DFT results

ilmenite-type ZnGeO3 (R-3) was studied in HSE06@PBE, where its calculated energy band gap equals 4.27 eV.

Within r2SCAN, PtHgIn (R3m) is found to have a density of electronic states g(E) within roughly 0.4 eV on either side of the Fermi level of 0.390 states/eV per atom and an energy difference ΔE with respect to the P3m1 arrangement having 67% dissimilar-atom pairs of -7.715 meV per atom.

Within SevenNet-l3i5+D3(BJ) (machine-learned potential), rhombohedral ordered Cd0.2Zn0.8S (#160) is found to have a volume per atom of 20.6 Å³ per atom.

hexagonal tantalum monophosphide (TaP) (#187) was studied in PBEsol, where its C13 equals 170.5 GPa, its C33 equals 447.6 GPa, its C44 equals 215.4 GPa, its Hill-averaged Poisson ratio equals 0.244, its longitudinal acoustic velocity (polycrystalline average) equals 5.893 km/s and its polycrystalline transverse sound velocity equals 3.428 km/s.

Within PBEsol, orthorhombic Pb2SrTi3O9 (#38) is found to have a hole effective mass mh* harmonically averaged over directions of 0.701 mₑ.

Within PBEsol, a nanosheet of CuSnO2 (under an in-plane biaxial strain of +1.5%) is found to have an average nearest-neighbor distance of 2.019 Å, a thickness excluding van der Waals radii of 1.474 Å, a shortest Cu nearest-neighbour distance of 1.944 Å and a maximum first-shell bond length around copper of 1.944 Å.

Within PBE+U, rhombohedral Cr8AgO13 (#148) is found to have a largest local spin magnetic moment μ_spin of 2.920 Bohr magnetons.

Within PBEsol, a sheet of MoTeSe is found to have an average nearest-neighbor distance of 2.592 Å, a thickness excluding van der Waals radii of 3.918 Å, a unit-cell edge length a of 3.311 Å, a unit-cell parameter b of 6.070 Å and a mean distance d_avg of the 8 nearest atoms from the Mo site of 2.685 Å.